Crystal	Space group	Case	Functional	Remark	Result
Rh4NiSi2	R-3m	-	DFT (PBEsol)	-	DOS within ~0.2 eV of EF 0.753 states/eV per atom; Voigt–Reuss–Hill shear modulus 94.32 GPa; E_VRH 250.2 GPa; C11 363.6 GPa; C12 199.3 GPa; C13 165.6 GPa
MgInSnBi	P4mm, tetragonal	(110) surface, thickness t = 12.2 Å	MGGAC	-	DOS within ~0.2 eV of EF 0.418 states/eV per atom
SrCa2Au3	P4/mmm	(101) surface, 13.8 Å film	r2SCAN+SOC	-	DOS within ~0.2 eV of EF 0.601 states/eV per atom
YSc2Ni3	P4/mmm, tetragonal	(110) surface, thickness t = 9.0 Å	DFT (r2SCAN)	-	DOS within ~0.2 eV of EF 0.610 states/eV per atom
UReB4	Cmmm, orthorhombic	(010) surface, thickness t = 9.3 Å	DFT (PBEsol)	-	DOS within ~0.2 eV of EF 0.727 states/eV per atom
Sc3Pd2Ni	P-3m1, trigonal	(10-10) surface, thickness t = 3.9 Å	r2SCAN+rVV10	-	DOS within ~0.2 eV of EF 0.672 states/eV per atom
Nb2In5	P4/mbm, tetragonal	(100) surface, thickness t = 10.0 Å	DFT (r2SCAN)	-	DOS within ~0.2 eV of EF 0.795 states/eV per atom
AuCu3Sn2Bi2	P3m1, trigonal	(11-20) surface, thickness t = 6.4 Å	DFT (PBEsol)	doubtful	DOS within ~0.2 eV of EF 0.444 states/eV per atom
Hf2Sn	I4/mmm, tetragonal	(001) surface, thickness t = 14.4 Å	rev-vdW-DF2	-	DOS within ~0.2 eV of EF 1.181 states/eV per atom
Mg2GaAl2	P2/m, monoclinic	-	vdW-DF	-	DOS within ~0.2 eV of EF 0.384 states/eV per atom
Ta2RuPt	C2/m, monoclinic	(001) surface, thickness t = 9.7 Å	HISS+SOC	-	DOS within ~0.2 eV of EF 0.487 states/eV per atom
Au2GeBi2	P-1, triclinic	(010) surface, thickness t = 12.0 Å	vdW-DF3-opt1	-	DOS within ~0.2 eV of EF 0.469 states/eV per atom
VIr5	Cmmm, orthorhombic	(100) surface, thickness t = 5.7 Å	r2SCAN+SOC	-	DOS within ~0.2 eV of EF 1.132 states/eV per atom
Au2ZnAl2	Pmmn, orthorhombic	(100) surface, thickness t = 10.7 Å	DFT (PBEsol)	-	DOS within ~0.2 eV of EF 0.323 states/eV per atom
MoRuGe4	P21/m, monoclinic	(010) surface, thickness t = 5.2 Å	vdW-DF-C09	-	DOS within ~0.2 eV of EF 0.516 states/eV per atom
Sc2GaSn3	I41/amd, tetragonal	(001) surface, thickness t = 7.5 Å	TM	-	DOS within ~0.2 eV of EF 0.734 states/eV per atom
CuInSn2	P4/mmm, tetragonal	-	hybrid DFT (HSE06)	-	DOS within ~0.2 eV of EF 0.372 states/eV per atom
Mg5Y	-	(101) film, about 13 Å thick ({301} on the underlying tetragonal axes), with Cd for the outermost Mg	hybrid DFT (HSE06)	-	DOS within ~0.2 eV of EF 0.526 states/eV per atom
Rh2AgZn3	P4/mmm, tetragonal	(110) surface, thickness t = 8.6 Å	DFT (r2SCAN)	-	DOS within ~0.2 eV of EF 0.395 states/eV per atom
Ni2GaSi	P4/mmm	(110) surface, 7.9 Å film	WC	-	DOS within ~0.2 eV of EF 0.507 states/eV per atom
YSc4	I4/mmm, tetragonal	(110) surface, thickness t = 7.0 Å	rev-vdW-DF2	-	DOS within ~0.2 eV of EF 2.666 states/eV per atom
Y3AsS2	P-3m1, trigonal	(11-20) surface, thickness t = 9.8 Å	DFT (r2SCAN)	-	DOS within ~0.2 eV of EF 0.543 states/eV per atom
Ba2SnGe	Amm2, orthorhombic	(010) surface, thickness t = 10.3 Å	r2SCAN+rVV10	-	DOS within ~0.2 eV of EF 0.700 states/eV per atom
LaYCu2Si2	-	slab model of the (11-20) surface, approximately 8 Å thick, indexed in the unit cell of the ordered structure	vdW-DF3-opt1	-	DOS within ~0.2 eV of EF 0.427 states/eV per atom
RuNi5Al6	Cmmm, orthorhombic	(010) surface, thickness t = 18.4 Å	OFR2	-	DOS within ~0.2 eV of EF 0.484 states/eV per atom
CuIn	-	slab model of the (10-10) surface, ~11 Å thick, outermost In replaced by Sn	DFT (r2SCAN)	-	DOS within ~0.2 eV of EF 0.336 states/eV per atom
Ir2Ni5Ga	Fmmm, orthorhombic	-	DFT (PBEsol)	-	DOS within ~0.2 eV of EF 1.387 states/eV per atom; Voigt–Reuss–Hill shear modulus 96.86 GPa; E_VRH 257.3 GPa; ν_VRH 0.328; longitudinal wave velocity of the polycrystalline aggregate 5.350 km/s; transverse elastic wave velocity in the polycrystal 2.707 km/s
Pd2Ga2Al	-	(10-10) film, about 11 Å thick (on the ordered crystal's own axes), with Tl for the outermost Ga	DFT (r2SCAN)	-	DOS within ~0.2 eV of EF 0.383 states/eV per atom
Pd2NiAu3Sn6	C2/m, monoclinic	(110) surface, thickness t = 8.1 Å	SOGGA	-	DOS within ~0.2 eV of EF 0.544 states/eV per atom
V7Si	I4/mmm	(100) surface, 8.4 Å film	DFT (LDA)	-	DOS within ~0.2 eV of EF 1.351 states/eV per atom
Ta5Co	Cmmm, orthorhombic	(010) surface, thickness t = 13.3 Å	hybrid DFT (HSE06)	-	DOS within ~0.2 eV of EF 0.698 states/eV per atom
WRu2Al	Fm-3m, cubic	(110) surface, thickness t = 8.6 Å	DFT (r2SCAN)	-	DOS within ~0.2 eV of EF 0.597 states/eV per atom